Simulation summary

| Crystal | System | Theory | Largest Cl–Ge–F bond angle [°] |
|---|---|---|---|
| gaseous GeFCl3⁻ | doublet, anion of: trichlorofluorogermane | ωB97X-D3(BJ) | 100 |